We ran HSE06+D3 on ScSeBr [Pmmn] and found that its formation energy is -1.95 eV/atom.

We ran r²SCAN+rVV10 on In4Te5 [P-3m1] and found that its formation energy is -0.40 eV/atom.